{"formula": "tetragonal (P42/nmc) phase of ZrO2 doped with Sr on 6.25% of cation sites, with 3.12% of the O sites vacant for charge compensation", "case": "in-plane cell vectors of the polar phase's (111) plane scaled by -2% biaxial strain, own orientation of lowest energy, one special quasi-random Zr30Sr2O62 cell", "xc": "r²SCAN+rVV10", "remark": "not checked against measurements; the tetragonal cell is distorted, and is tetragonal only on average", "min(apc, bpc, cpc) [Å]": 5.119, "bpc (apc ≤ bpc ≤ cpc) [Å]": 5.122, "longest pseudocubic lattice constant [Å]": 5.166}
{"formula": "wurtzite GaN", "case": "substitutional niobium impurity at the gallium site (NbGa), net magnetization 1 μB (q = +1), 2 μB (q = 0)", "xc": "HISS", "remark": "such values missed their lab check", "reorganisation energy λ for q = +1, starting at the q = 0 equilibrium geometry [eV]": 0.71, "mean number of phonons emitted (Huang–Rhys factor) on relaxing in charge state +1 from the charge 0 geometry": 12, "effective phonon energy ħΩ in charge state +1, along the +1/0 configuration coordinate [meV]": 57, "reorganisation energy λ for q = 0, starting at the q = +1 equilibrium geometry [eV]": 0.69, "mean number of phonons emitted (Huang–Rhys factor) on relaxing in charge state 0 from the charge +1 geometry": 12, "effective phonon energy ħΩ in charge state 0, along the +1/0 configuration coordinate [meV]": 53}
{"formula": "GaP", "sg": "F-43m, No. 216", "case": "slip by 1/2[1-10] on (111), shuffle-type slip, 10×10²⁰ e⁻/cm³ of free carriers", "xc": "HSE06 on r²SCAN geometries", "remark": "not checked against measurements", "unstable SFE with both in-plane and out-of-plane relaxation [mJ/m²]": 1083}
{"formula": "exchange reaction SnCl4(g) + AlH3(g) → SnHCl3(g) + AlH2Cl(g)", "xc": "ωB97X-D3(BJ)", "r(Sn–Cl) of the reacting bond in the first reactant [Å]": 2.28, "MBO of the reacting Sn–Cl bond in reactant 1": 1.04, "Hirshfeld stockholder charge of the first reactant's tin atom [e]": 0.56, "length of the reacting Al–H bond in the second reactant [Å]": 1.59, "MBO(Al–H) for the reacting bond in the second reactant": 0.95, "Hirshfeld charge of the aluminum atom in the second reactant [e]": 0.49}